amorphous oxide of In and Ga in the atomic ratio 1:1, O atom (bonded to 3 In; 3.11 Å from the defect) at an O vacancy holding one H (charge +1; as H on metal; the missing O was bonded to 2 In and 2 Ga; nearest metals Ga at 2.1 Å, In at 2.2 Å, Ga at 2.4 Å, In at 2.9 Å and In at 3.4 Å)
functional: r²SCAN
remark: not checked against measurements; a learned potential made the glass; the structure isn't a minimum in HSE06; without the cell's charged background, about 0.2 eV higher per unit of positive charge; with the core hole its sign may differ
initial-state O 1s binding-energy shift (relative to its element's mean in the defect-free film): -0.31 eV
initial-state O 1s binding-energy shift (relative to the same atom without the defect): -0.12 eV